Ca-Cd-Zn compound CaCdZn (Ima2, no. 46), +3% biaxial strain in the (001) plane by PET-OMAD-S (machine-learned potential) → elastic strain energy 8.310 meV per atom, average in-plane normal stress (+ tensile, − compressive) 2.193 GPa
zirconium tantalum tungsten carbide ZrTa3WC5 (Cm, no. 8), -0.75% biaxial strain in the (010) plane by MACE-MPA-0 (machine-learned potential) → elastic strain energy 2.747 meV per atom, average in-plane normal stress (+ tensile, − compressive) -5.225 GPa
Mn3Ir (P63/mmc), +2.4% biaxial strain in the (10-10) plane by PET-OMAD-S (machine-learned potential) → elastic strain energy 20.93 meV per atom, average in-plane normal stress (+ tensile, − compressive) 12.02 GPa
magnesium indium oxide Mg2In2O5 (P63/mmc, no. 194), +2% biaxial strain in the (11-20) plane by r²SCAN → elastic strain energy 5.647 meV per atom, average in-plane normal stress (+ tensile, − compressive) 3.716 GPa
HfSn2GeO8 (Pmmm), +1.6% biaxial strain in the (100) plane by PBEsol → elastic strain energy 5.851 meV per atom, average in-plane normal stress (+ tensile, − compressive) 4.899 GPa
scandium hafnium zirconium oxide Sc4HfZrO10 (Amm2, no. 38), -0.5% biaxial strain in the (001) plane by MACE-MPA-0+D3(BJ) (machine-learned potential) → elastic strain energy 0.626 meV per atom, average in-plane normal stress (+ tensile, − compressive) -1.480 GPa
yttrium scandium indium nitride Y2ScInN4 (R3m, no. 160), +1.5% shear strain between [1-100] and [0001] by SevenNet-0+D3(BJ) (machine-learned potential) → elastic strain energy 0.714 meV per atom, shear stress component 1.158 GPa
21R-SiC, +1.5% uniaxial strain along [0001], other dimensions held by non-SCC DFTB (tight binding) → elastic strain energy 3.326 meV per atom, uniaxial stress (tension positive) 6.343 GPa
hafnium titanium silicide HfTi3Si4 (Pm, no. 6), +2% uniaxial strain along [010] by PET-OMat-S (machine-learned potential) → elastic strain energy 3.541 meV per atom, uniaxial stress (tension positive) 3.566 GPa
indium gallium aluminum oxide In2GaAlO6 (Cm, no. 8), +6.75% shear strain between [001] and [010] by PBEsol → elastic strain energy 5.488 meV per atom, shear stress component 2.234 GPa
Ti2CGe MAX phase, -1.5% uniaxial strain along [0001] by LAK (remark: doubtful: it includes the strain energy of another functional's geometry) → elastic strain energy 6.151 meV per atom
Ga-Al compound GaAl (R-3m, no. 166), -1.5% biaxial strain in the (10-10) plane by MACE-MPA-0 (machine-learned potential) → elastic strain energy 1.984 meV per atom, average in-plane normal stress (+ tensile, − compressive) -1.219 GPa